r²SCAN gives orthorhombic Ni8Cu3In4Sn4 (space group No. 38) (slab: large) (remark: +0.49 eV on another face) an adsorption energy of CH3 calculated with the r²SCAN functional of 0.73 eV.
r²SCAN gives the (11-20) surface of Co2NiCuAl6 (space group P3m1) (slab: large) an adsorption energy of CH3 calculated with the r²SCAN functional of 0.18 eV.